Task: estimate the PBEsol + non-self-consistent spin-orbit coupling on rescaled r²SCAN geometries result for an isolated 0.64 nm thick (0001) slab of Ru (elemental ruthenium) (#194) (3 ML, T = 300 K, I ∥ [11̄00]) (remark: not checked against measurements).
Answer: ballistic-limit G/W (chemical potential shift Δμ = -0.2 eV) 11.7 G₀/nm, ballistic-limit G/W (chemical potential shift Δμ = -0.1 eV) 12.4 G₀/nm, ballistic-limit G/W (chemical potential shift Δμ = +0.1 eV) 13.5 G₀/nm and ballistic-limit G/W (chemical potential shift Δμ = +0.2 eV) 13.8 G₀/nm

Task: estimate the r²SCAN result for a free-standing 0.77 nm thick (100) film of Ir (Fm-3m) (4 atomic layers, with 6.7 H atoms/nm² adsorbed in an ordered layer on the top face, 300 K, current along [001]) (remark: not checked against measurements).
Answer: ballistic-limit G/W (chemical potential shift Δμ = -0.2 eV) 18.7 G₀/nm, ballistic-limit G/W (chemical potential shift Δμ = -0.1 eV) 19.1 G₀/nm, ballistic-limit G/W (chemical potential shift Δμ = +0.1 eV) 16.4 G₀/nm and ballistic-limit G/W (chemical potential shift Δμ = +0.2 eV) 15.5 G₀/nm